First-principles data

| formula | symmetry | system | functional | calculated band gap [eV] |
|---|---|---|---|---|
| SnPt2O6 | C2/m | sheet, 1-layer | r2SCAN+D3(BJ) | 2.2 |
| TaWMoSi6 | I4mm | (110) surface, 6.8 Å film | hybrid DFT (HSE06) | 0.0 |
| Pt5NiGe3 | Amm2 | (010) surface, 17.3 Å film | r2SCAN+rVV10 | 0.0 |
| Ba4SrAu(0 1 0) | P2_1/m | t_film = 12.5 Å | BLYP+D3(BJ) | 0.0 |
| IrPtGe2 | P2_1/m | - | hybrid DFT (HSE06) | 0.0 |
| ordered Hf0.5Zr0.5As0.5P0.5(11-20) | P-3m1 | t_film = 9.2 Å | rev-vdW-DF2 | 0.0 |
| Ti2SnN(11-20) | R3m | t_film = 6.1 Å | HSE12s | 0.0 |
| SrIrBN | P4/nmm | (100) surface, 16.9 Å film | hybrid DFT (HSE06) | 0.0 |